Calculated properties

* orthorhombic Sc2MnB6 [Pbam]: DFT (r2SCAN) formation energy from the elements -0.80 eV atom⁻¹
* Rb2TiI6 [Fm-3m]: r2SCAN+rVV10 formation energy from the elements -1.26 eV atom⁻¹
* monoclinic VO2(IO3) [Cc]: r2SCAN+rVV10 formation energy from the elements -1.36 eV atom⁻¹
* orthorhombic AgAl2 [Pmmn]: DFT (r2SCAN) formation energy from the elements -0.01 eV atom⁻¹
* monoclinic Sr4Cu2Au5 [P2/m]: DFT (r2SCAN) formation energy from the elements -0.59 eV atom⁻¹
* triclinic Na2Tc3O7 [P-1]: DFT (r2SCAN) formation energy from the elements -1.73 eV atom⁻¹
* triclinic C26H26F6N8O6Si [P-1]: r2SCAN+rVV10 formation energy from the elements -0.47 eV atom⁻¹
* hexagonal Zr3NiRu2Ga3 [P-62m]: DFT (r2SCAN) formation energy from the elements -0.67 eV atom⁻¹
* tetragonal Zr2Ni2InSb [I-42d]: DFT (r2SCAN) formation energy from the elements -0.72 eV atom⁻¹
* Ba3Mn2HfO9 [P63/mmc]: r2SCAN+U formation energy from the elements -2.96 eV atom⁻¹
* Sc6As2P3S [C2/m]: DFT (r2SCAN) formation energy from the elements -1.76 eV atom⁻¹
* monoclinic C2H4K2N2O5 [P21/c]: r2SCAN+rVV10 formation energy from the elements -0.92 eV atom⁻¹